## polar orthorhombic (Pca21) ZrO2 with Co on 3.12% of the cation sites and compensating vacancies on 1.56% of the O sites, stress-free, one quasi-random Zr31CoO63 cell
r²SCAN+rVV10 results
remark: not checked against measurements
bulk modulus (Voigt–Reuss–Hill average): 203 GPa
Hill-averaged shear modulus: 101 GPa

## HfO2 in the polar orthorhombic Pca2_1 structure with La replacing 6.25% and Ce replacing 3.12% of the cations, charge-balanced by vacancies on 1.56% of the O sites, stress-free, one quasi-random Hf29La2CeO63 cell
HSE06 results
remark: not checked against measurements
bulk modulus (Voigt–Reuss–Hill average): 199 GPa
Hill-averaged shear modulus: 101 GPa

## polar orthorhombic (Pca21) ZrO2 with La on 6.25% of the cation sites, Al on 6.25% of the cation sites and compensating vacancies on 3.12% of the O sites, stress-free, one quasi-random Zr28La2Al2O62 cell
r²SCAN results
remark: not checked against measurements; the polar phase is strongly distorted
bulk modulus (Voigt–Reuss–Hill average): 177 GPa
Hill-averaged shear modulus: 73 GPa

## P21/c monoclinic HfO2 with 12.5% Gd and 6.25% Ge cation-site substitution and 3.12% compensating O-site vacancies, stress-free, one quasi-random Hf26Gd4Ge2O62 cell
r²SCAN+rVV10 results
remark: not checked against measurements; a more distorted form of the stress-free monoclinic phase is lower
bulk modulus (Voigt–Reuss–Hill average): 199 GPa
Hill-averaged shear modulus: 83 GPa

## tetragonal (P42/nmc) HfO2 with La on 3.12% of the cation sites and Ta on 3.12% of the cation sites, stress-free, one quasi-random Hf30LaTaO64 cell
r²SCAN+rVV10 results
remark: not checked against measurements; the tetragonal cell is distorted, and is tetragonal only on average
bulk modulus (Voigt–Reuss–Hill average): 195 GPa
Hill-averaged shear modulus: 51 GPa

## In-substituted polar orthorhombic HfO2 with In on 12.5% of cation sites and 3.12% of the O sites vacant to compensate it, stress-free, one quasi-random Hf28In4O62 cell
LDA results
remark: not checked against measurements
bulk modulus (Voigt–Reuss–Hill average): 220 GPa
Hill-averaged shear modulus: 100 GPa

## vacancy-compensated Sb-doped Hf0.5Zr0.5O2 (monoclinic, P21/c) with 18.8% Sb on cation sites and 4.69% vacancies on O sites, stress-free, one quasi-random Hf13Zr13Sb6O61 cell
r²SCAN+rVV10 results
remark: not checked against measurements
bulk modulus (Voigt–Reuss–Hill average): 170 GPa
Hill-averaged shear modulus: 75 GPa

## ZrO2 in the polar orthorhombic Pca2_1 structure with La replacing 6.25% and Ge replacing 3.12% of the cations, charge-balanced by vacancies on 1.56% of the O sites, stress-free, one quasi-random Zr29La2GeO63 cell
LDA results
remark: not checked against measurements; uncertain, as one strain is very soft
bulk modulus (Voigt–Reuss–Hill average): 212 GPa
Hill-averaged shear modulus: 84 GPa

## polar orthorhombic (Pca21) ZrO2 with Sr on 9.38% of the cation sites and compensating vacancies on 4.69% of the O sites, stress-free, one quasi-random Zr29Sr3O61 cell
r²SCAN results
remark: not checked against measurements
bulk modulus (Voigt–Reuss–Hill average): 181 GPa
Hill-averaged shear modulus: 76 GPa

## tetragonal (P42/nmc) Hf0.5Zr0.5O2 with Zn on 3.12% of the cation sites and compensating vacancies on 1.56% of the O sites, stress-free, one quasi-random Zr16Hf15ZnO63 cell
r²SCAN+rVV10 results
remark: not checked against measurements
bulk modulus (Voigt–Reuss–Hill average): 169 GPa
Hill-averaged shear modulus: 56 GPa

## B-substituted polar orthorhombic HfO2 with B on 6.25% of cation sites and 1.56% of the O sites vacant to compensate it, stress-free, one quasi-random Hf30B2O63 cell
LDA results
remark: not checked against measurements
bulk modulus (Voigt–Reuss–Hill average): 219 GPa
Hill-averaged shear modulus: 103 GPa

## tetragonal P42/nmc ZrO2 with Ce substituting 25% of the cations, stress-free, one quasi-random Zr24Ce8O64 cell
r²SCAN+rVV10 results
remark: not checked against measurements
bulk modulus (Voigt–Reuss–Hill average): 177 GPa
Hill-averaged shear modulus: 69 GPa

## Al-V co-doped m-ZrO2 (P21/c), 6.25 cat% Al and 6.25 cat% V, stress-free, one quasi-random Zr28Al2V2O64 cell
r²SCAN+rVV10 results
remark: not checked against measurements
bulk modulus (Voigt–Reuss–Hill average): 195 GPa
Hill-averaged shear modulus: 81 GPa

## polar orthorhombic (Pca21) HfO2 with Sr on 6.25% of the cation sites and compensating vacancies on 3.12% of the O sites, with the dopants filling adjacent cation planes in turn, normal to the polar phase's b axis, stress-free, Hf30Sr2O62 cell
r²SCAN+rVV10 results
remark: not checked against measurements
bulk modulus (Voigt–Reuss–Hill average): 201 GPa
Hill-averaged shear modulus: 103 GPa

## Pca2₁ HfO2 with 3.12% Ti on the cation sites, stress-free, one quasi-random Hf31TiO64 cell
r²SCAN+rVV10 results
remark: not checked against measurements
bulk modulus (Voigt–Reuss–Hill average): 223 GPa
Hill-averaged shear modulus: 120 GPa

## polar orthorhombic (Pca21) HfO2 with Sc on 3.12% of the cation sites and Ta on 3.12% of the cation sites, stress-free, one quasi-random Hf30ScTaO64 cell
LDA results
remark: not checked against measurements
bulk modulus (Voigt–Reuss–Hill average): 237 GPa
Hill-averaged shear modulus: 120 GPa

## La-substituted polar orthorhombic Hf0.75Zr0.25O2 with La on 12.5% of cation sites and 3.12% of the O sites vacant to compensate it, stress-free, one quasi-random Hf21Zr7La4O62 cell
r²SCAN results
remark: not checked against measurements; uncertain, as one strain is very soft
bulk modulus (Voigt–Reuss–Hill average): 195 GPa
Hill-averaged shear modulus: 61 GPa

## tetragonal P42/nmc phase of ZrO2 with Mo substituting on 6.25% of the cation sublattice, charge-balanced by vacancies on 3.12% of the cation sites, stress-free, one quasi-random Zr29Mo2O64 cell
r²SCAN+rVV10 results
remark: not checked against measurements; the tetragonal cell is distorted, and is tetragonal only on average
bulk modulus (Voigt–Reuss–Hill average): 172 GPa
Hill-averaged shear modulus: 62 GPa

## Yb-substituted polar orthorhombic HfO2 with Yb on 6.25% of cation sites and 1.56% of the O sites vacant to compensate it, stress-free, one quasi-random Hf30Yb2O63 cell
r²SCAN results
remark: not checked against measurements
bulk modulus (Voigt–Reuss–Hill average): 215 GPa
Hill-averaged shear modulus: 109 GPa

## polar orthorhombic (Pca21) HfO2 with Ni on 6.25% of the cation sites and compensating vacancies on 3.12% of the O sites, stress-free, one quasi-random Hf30Ni2O62 cell
r²SCAN results
remark: not checked against measurements
bulk modulus (Voigt–Reuss–Hill average): 211 GPa
Hill-averaged shear modulus: 102 GPa

## In-Ta co-doped m-HfO2 (P21/c), 6.25 cat% In and 6.25 cat% Ta, stress-free, one quasi-random Hf28In2Ta2O64 cell
r²SCAN+rVV10 results
remark: not checked against measurements
bulk modulus (Voigt–Reuss–Hill average): 186 GPa
Hill-averaged shear modulus: 100 GPa

## monoclinic (P21/c) HfO2 with Al on 6.25% of the cation sites, Ce on 3.12% of the cation sites and compensating vacancies on 1.56% of the O sites, stress-free, one quasi-random Hf29Al2CeO63 cell
r²SCAN+rVV10 results
remark: not checked against measurements
bulk modulus (Voigt–Reuss–Hill average): 191 GPa
Hill-averaged shear modulus: 99 GPa

## polar orthorhombic (Pca21) Hf0.5Zr0.5O2 with Sc on 6.25% of the cation sites, compensating vacancies on 1.56% of the O sites and uncompensated vacancies on 3.12% of the O sites, stress-free, one quasi-random Hf15Zr15Sc2O61 cell
PBEsol results
remark: not checked against measurements
bulk modulus (Voigt–Reuss–Hill average): 202 GPa
Hill-averaged shear modulus: 98 GPa

## polar orthorhombic (Pca21) HfO2 with Zr on 75% of the cation sites, with the dopants filling adjacent cation planes in turn, normal to the polar phase's a axis, stress-free, Zr24Hf8O64 cell
r²SCAN+rVV10 results
remark: not checked against measurements
bulk modulus (Voigt–Reuss–Hill average): 217 GPa
Hill-averaged shear modulus: 113 GPa